Calculated properties

DFT (r2SCAN) run on NaO6VW [Cm] finished: r2SCAN electronic dielectric constant = 3.79